Computed values

When In3BiSb2S6 (space group Cm) is calculated with DFT (LDA), the ΔH_mix relative to InBiS2 (R3m) and InSbS2 (R3m) is -0.737 meV atom⁻¹.